| Compound | System | Method | Remark | Result |
|---|---|---|---|---|
| hafnon (HfSiO4) | V_O-B_Si associate, charge 0, spin 1/2, about Cs symmetry, nucleus: Hf with 8 O at 2.12 to 2.29 Å, 6.58 Å from the atom with the most spin | r²SCAN on HSE06 geometries | hardly checked against measurements for such a metal; the orbital term is left out, and may be large; the isotropic part lacks core polarization | isotropic ¹⁷⁷Hf hyperfine coupling a 17.9 MHz; axial ¹⁷⁷Hf hyperfine coupling b (A∥ = a + 2b) 0.61 MHz |
| fluorinated (110) facet of rutile-phase TiO2 bearing 5.2 terminally bonded and 5.2 bridge-bonded fluorine atoms per nm² | etch step *TiF + HF(g) → *TiF-F + H (on 1 O) (HF splitting its H-F bond), surface area of 1.15 nm² per cell | ωB97M-V//r²SCAN+rVV10 | not checked against measurements; sensitive to the slab's thickness; the surface is metastable, as it has a lower form | activation barrier (from the adsorbed state) 1.34 eV; transition-state energy (relative to the separated reactants) 1.08 eV; reverse barrier 0.34 eV; overall barrier (largest rise from any state to a later one) 1.34 eV |
| a-Ga-Zn-O (cation ratio Ga:Zn = 5:1) | O atom (bonded to 2 Ga and 1 Zn at 1.80 to 2.13 Å), quenched, defect-free, sample ID 4 | r²SCAN with semicore states | such values missed their lab check; a learned potential made the glass | quadrupole coupling C_Q of ¹⁷O 5.82 MHz |
| SiHI2 on the Si-terminated (110) surface of Mo3Si precovered with 5.9 O/nm² | in-plane cell area 1.35 nm² | rev-vdW-DF2 | this method missed its lab check on clean surfaces; the layer rearranges into a higher form than its reference, and a lower one may exist; an adsorbed state may be short-lived | change in adsorption energy from the clean surface (positive if weaker) 0.31 eV |
| interstitial Ni solute atom in amorphous Si:H with c_H = 10 at.% | averaged over the lowest-energy site in each cell | DD-PBE0 on r²SCAN geometries | not checked against measurements; a learned potential made the glass; an electronic state is unsure | transition level above valence band (0/-1) 1.27 eV |
| monolayer MoS2 containing O_S substitutional defects at 8.6 nm⁻² | recoil ejection of Mo from the surface, Mo pushed directly away from the surface along its normal, 3 Mo-S and 3 Mo-O bonds holding it, 1.63 Å beneath the uppermost atom, 1.40 nm² cell at 0 K | r²SCAN molecular dynamics | not checked against measurements; it probably has to squeeze past another atom; from the kinematics of one elastic head-on hit from behind, so not a sputtering threshold | minimum He ion energy to give the threshold recoil 101 eV; minimum Ne ion energy to give the threshold recoil 27.1 eV; minimum Ar ion energy to give the threshold recoil 18.7 eV; minimum Kr ion energy to give the threshold recoil 15.6 eV; minimum Xe ion energy to give the threshold recoil 15.9 eV; minimum electron energy to give the threshold recoil 467 keV |
| a-InGaZnO (In:Ga:Zn = 1:3:2) | O atom (bonded to 2 Ga and 1 Zn; 3.55 Å from the defect) at interstitial H (charge +1; as a hydroxyl; nearest metals Ga at 2.3 Å, Zn at 2.4 Å, Zn at 2.5 Å, Zn at 2.7 Å and Ga at 2.9 Å) | r2SCAN | not checked against measurements; a learned potential made the glass; includes a lasting rearrangement of the glass; without the cell's charged background, about 0.2 eV higher per unit of positive charge; with the core hole its sign may differ | initial-state O 1s binding-energy shift (relative to its element's mean in the defect-free film) 0.99 eV; initial-state O 1s binding-energy shift (relative to the same atom without the defect) 0.14 eV |
| amorphous InGaZnO4 | Zn atom (bonded to 4 O; 3.23 Å from the defect) at an O vacancy with one H 2.2 Å away (charge -1; as H on metal; the missing O was bonded to 1 Ga and 2 Zn; the metals nearest to the vacant site are Zn at 1.6 Å, Ga at 1.7 Å, Zn at 1.7 Å, Zn at 2.7 Å and Zn at 3.3 Å) | r2SCAN | such values missed their lab check; a learned potential made the glass; it may ionize in a larger cell; metals trap two of the electrons, and in HSE06 such forms are almost never as stable as charge +1; the sign means little, as η is near 1 | quadrupole coupling C_Q of ⁶⁷Zn -29.7 MHz; field-gradient asymmetry η 0.97 |